Calculations on Ag2 Ba1 S2 Se1 Si1 Te1 (Cm, monoclinic) with r2SCAN+D3(BJ) (remark: doubtful: it includes the strain energy of another functional's geometry) yield a mixing energy relative to BaAg2SiS3Se and BaAg2SiTe3Se in the Cm structure of 16.84 meV atom⁻¹.